Computed values

## Cu2ZnGeS2Se2 (space group Pmn21), (110) surface, 10.0 Å film
WC results
IP: 5.14 eV